CSeTa2Te (P3m1), substitutional nitrogen on the carbon site (N_C), 1 of 7 replaced / PET-OMAD-S (machine-learned potential) (remark: doubtful: it includes the strain energy of another functional's geometry) / ΔE_sub -0.7 eV
Ni5GeS2 (I4/mmm), O substituting for S, 1 in 8 / DFT-r2SCAN (remark: doubtful: it includes the strain energy of another functional's geometry) / ΔE_sub 0.2 eV